r²SCAN predicts that CoNS (space group Pca2_1, #29) has a total magnetic moment per atom of 0.00 μ_B/atom.
r²SCAN+rVV10 gives K2NaAlF6 (space group Fm-3m, #225) a heat of formation of -3.52 eV atom⁻¹.
r²SCAN gives LiRuO3 (space group R3c, #161) a heat of formation of -1.47 eV atom⁻¹.
r²SCAN predicts that CuSi2N3 (space group Cmc2_1, #36) has an average volume per atom of 9.9 Å³ per atom.
PET-OMat, harmonic (on a structure that the potential relaxed and DFT didn't) gives NaBaRh (space group Cmcm) a MLIP-predicted lowest ω_opt(Γ) (< 0 if imaginary) of 48 cm^-1, a maximum phonon frequency at Γ from a machine-learned interatomic potential (no NAC) of 266 cm^-1, a lowest phonon frequency at cell-doubling wavevectors from a machine-learning potential (negative if imaginary) of 13 cm^-1, a largest imaginary phonon frequency from a machine-learning potential (given as negative, 0 if none) of 0 cm^-1, a maximum phonon frequency (machine-learning potential) of 266 cm^-1 and an average vibrational frequency calculated with a machine-learned force field of 93 cm^-1.
r²SCAN linear response predicts that SmFeN2 (space group P4/mmm, #123) has a spin-wave bandwidth (linear response) of 172 meV, a Curie-Weiss temperature from linear response of -536 K and a magnon velocity from linear response of 60.2 km s⁻¹.
r²SCAN+rVV10 gives YAuTe2 (space group Pmn2_1, #31) an average volume per atom of 29.4 Å³ per atom.
r²SCAN gives Ca2Mn2PdAs3 (space group P63/mmc) a maximum local magnetic moment of 4.01 μ_B, a saturation magnetic polarisation J_s of 0.00 T, an absolute value of the spin polarization at E_F of 0.0 % and a ferromagnetic stabilization energy relative to the lowest competing magnetic order of -284.7 meV per magnetic atom.